Computed values

When wurtzite AlN:Zn (12.5% of cation sites) with compensating N vacancies (4.17% of N sites) (single-domain, fully relaxed Al42Zn6N46 supercell, one special quasi-random structure) is calculated with PBEsol (remark: the same calculation in r2SCAN+rVV10 missed its lab check), the piezoelectric constant d33 is 6.7 pm/V, the piezoelectric constant d31 is -2.8 pm/V, the piezoelectric constant d15 is -3.7 pm/V and the piezoelectric constant d33,f of a clamped film (along c) is 4.91 pm/V. When Zn-Ti co-doped wurtzite GaN with 12.5% Zn and 12.5% Ti on the cation sites (single-domain, fully relaxed Ga36Zn6Ti6N48 supercell, one special quasi-random structure) is calculated with r²SCAN (remark: the same calculation in r2SCAN+rVV10 missed its lab check), the piezoelectric constant d33 is 3.9 pm/V, the piezoelectric constant d31 is -1.8 pm/V, the piezoelectric constant d15 is -2.5 pm/V and the piezoelectric constant d33,f of a clamped film (along c) is 2.73 pm/V. When Mg-V co-doped wurtzite AlN with 4.17% Mg and 2.08% V on the cation sites (single-domain, fully relaxed Al45Mg2VN48 supercell, one special quasi-random structure) is calculated with r²SCAN (remark: the same calculation in r2SCAN+rVV10 missed its lab check), the piezoelectric constant d33 is 5.5 pm/V, the piezoelectric constant d31 is -2.2 pm/V, the piezoelectric constant d15 is -2.4 pm/V and the piezoelectric constant d33,f of a clamped film (along c) is 4.19 pm/V. We ran r²SCAN on wurtzite ZnO with Mg on 25% of the cation sites, with the dopants filling adjacent basal planes in turn (stress-free, Zn36Mg12O48 cell, single domain) (remark: the same calculation in r2SCAN+rVV10 missed its lab check) and found that its piezoelectric constant d33 is 13.2 pm/V, its piezoelectric constant d31 is -6.1 pm/V, its piezoelectric constant d15 is -11.3 pm/V and its piezoelectric constant d33,f of a clamped film (along c) is 6.78 pm/V. When Zn-Si co-doped wurtzite GaN with 8.33% Zn and 8.33% Si on the cation sites (single-domain, fully relaxed Ga40Zn4Si4N48 supercell, one special quasi-random structure) is calculated with PBEsol (remark: the same calculation in r2SCAN+rVV10 missed its lab check), the piezoelectric constant d33 is 2.7 pm/V, the piezoelectric constant d31 is -1.5 pm/V, the piezoelectric constant d15 is -3.2 pm/V and the piezoelectric constant d33,f of a clamped film (along c) is 1.91 pm/V. We ran r²SCAN+rVV10 on B4 GaN with 2.08% cation deficiency and 2.08% nitrogen deficiency in the form of charge-compensating vacancies (relaxed lattice, Ga47N47 simulation cell, single ferroelectric domain) (remark: not checked against measurements) and found that its piezoelectric constant d33 is 2.9 pm/V, its piezoelectric constant d31 is -1.6 pm/V, its piezoelectric constant d15 is -3.6 pm/V and its piezoelectric constant d33,f of a clamped film (along c) is 2.09 pm/V. When polar orthorhombic (Pca21) ZrO2 with Y on 12.5% of the cation sites, Ti on 6.25% of the cation sites and compensating vacancies on 3.12% of the O sites (stress-free, one quasi-random Zr26Y4Ti2O62 cell, single domain, axis 1 the long one and 3 along the polarization as counted from fluorite) is calculated with r²SCAN (remark: not checked against measurements; the polar phase is strongly distorted), the piezoelectric constant d33 is -0.6 pm/V, the piezoelectric constant d31 is -1.3 pm/V, the piezoelectric constant d32 is -1.0 pm/V, the piezoelectric constant d15 is -0.1 pm/V, the piezoelectric constant d24 is 12.2 pm/V and the piezoelectric constant d33,f of a clamped film (along c) is -1.33 pm/V. We ran LDA on polar orthorhombic (Pca21) ZrO2 (stress-free, single domain, axis 1 the long one and 3 along the polarization as counted from fluorite) (remark: not checked against measurements) and found that its piezoelectric constant d33 is -3.5 pm/V, its piezoelectric constant d31 is -0.7 pm/V, its piezoelectric constant d32 is -2.9 pm/V, its piezoelectric constant d15 is -2.0 pm/V, its piezoelectric constant d24 is 8.9 pm/V and its piezoelectric constant d33,f of a clamped film (along c) is -4.76 pm/V. We ran HSE06 on Pca2₁ Hf0.5Zr0.5O2 with an uncompensated oxygen-vacancy concentration of 4.69% of the O sublattice (σ = 0, Hf16Zr16O61 SQS (one configuration), monodomain, direction 1 = longest axis, direction 3 = +P defined from the fluorite structure) (remark: not checked against measurements) and found that its piezoelectric constant d33 is -3.5 pm/V, its piezoelectric constant d31 is -2.7 pm/V, its piezoelectric constant d32 is -1.7 pm/V, its piezoelectric constant d15 is -2.8 pm/V, its piezoelectric constant d24 is 6.3 pm/V and its piezoelectric constant d33,f of a clamped film (along c) is -4.86 pm/V. We ran r²SCAN+rVV10 on wurtzite Al0.83Sc0.17N with Y on 4.17% of the cation sites (stress-free, one quasi-random Al38Sc8Y2N48 cell, single domain) (remark: this method missed its lab check) and found that its piezoelectric constant d33 is 11.2 pm/V, its piezoelectric constant d31 is -4.4 pm/V, its piezoelectric constant d15 is -3.2 pm/V and its piezoelectric constant d33,f of a clamped film (along c) is 7.16 pm/V. We ran PBEsol on Sr-substituted wurtzite ZnO (4.17% cation-site substitution) (single-domain, fully relaxed Zn46Sr2O48 supercell, one special quasi-random structure) (remark: the same calculation in r2SCAN+rVV10 missed its lab check) and found that its piezoelectric constant d33 is 13.4 pm/V, its piezoelectric constant d31 is -6.6 pm/V, its piezoelectric constant d15 is -14.3 pm/V and its piezoelectric constant d33,f of a clamped film (along c) is 6.37 pm/V. When Pca2₁ ZrO2 with 3.12% Mg on cation sites, compensated by vacancies on 1.56% of O sites (σ = 0, Zr31MgO63 SQS (one configuration), monodomain, direction 1 = longest axis, direction 3 = +P defined from the fluorite structure) is calculated with PBEsol (remark: not checked against measurements), the piezoelectric constant d33 is -2.1 pm/V, the piezoelectric constant d31 is -2.1 pm/V, the piezoelectric constant d32 is -3.3 pm/V, the piezoelectric constant d15 is -3.2 pm/V, the piezoelectric constant d24 is 9.9 pm/V and the piezoelectric constant d33,f of a clamped film (along c) is -3.83 pm/V. When Y–Gd co-doped polar o-phase Hf0.5Zr0.5O2 (Pca2_1) with Y on 6.25% and Gd on 6.25% of cation sites, compensated by vacancies on 3.12% of O sites (σ = 0, Hf14Zr14Y2Gd2O62 SQS (one configuration), monodomain, direction 1 = longest axis, direction 3 = +P defined from the fluorite structure) is calculated with r²SCAN+rVV10 (remark: not checked against measurements), the piezoelectric constant d33 is -1.4 pm/V, the piezoelectric constant d31 is 2.3 pm/V, the piezoelectric constant d32 is -3.6 pm/V, the piezoelectric constant d15 is 3.6 pm/V, the piezoelectric constant d24 is 9.7 pm/V and the piezoelectric constant d33,f of a clamped film (along c) is -1.94 pm/V. We ran r²SCAN on polar orthorhombic (Pca21) HfO2 with 50% Zr on the cation sites, the dopants filling adjacent cation planes in turn, normal to the a axis (mechanically free, Hf16Zr16O64 cell, monodomain, long axis as 1, polarization as 3, sign of P taken from the fluorite reference) (remark: not checked against measurements) and found that its piezoelectric constant d33 is -1.8 pm/V, its piezoelectric constant d31 is -3.6 pm/V, its piezoelectric constant d32 is -2.3 pm/V, its piezoelectric constant d15 is -3.3 pm/V, its piezoelectric constant d24 is 7.4 pm/V and its piezoelectric constant d33,f of a clamped film (along c) is -3.51 pm/V. We ran r²SCAN on wurtzite AlN with Li on 8.33% of the cation sites and Hf on 16.7% of the cation sites (stress-free, one quasi-random Al36Hf8Li4N48 cell, single domain) (remark: the same calculation in r2SCAN+rVV10 missed its lab check) and found that its piezoelectric constant d33 is 15.0 pm/V, its piezoelectric constant d31 is -5.4 pm/V, its piezoelectric constant d15 is -3.6 pm/V and its piezoelectric constant d33,f of a clamped film (along c) is 9.69 pm/V. When Pca2₁ HfO2 with 9.38% Co on cation sites, compensated by vacancies on 4.69% of O sites (σ = 0, Hf29Co3O61 SQS (one configuration), monodomain, direction 1 = longest axis, direction 3 = +P defined from the fluorite structure) is calculated with r²SCAN (remark: not checked against measurements), the piezoelectric constant d33 is -1.5 pm/V, the piezoelectric constant d31 is -0.1 pm/V, the piezoelectric constant d32 is -1.9 pm/V, the piezoelectric constant d15 is 1.6 pm/V, the piezoelectric constant d24 is 12.2 pm/V and the piezoelectric constant d33,f of a clamped film (along c) is -2.21 pm/V.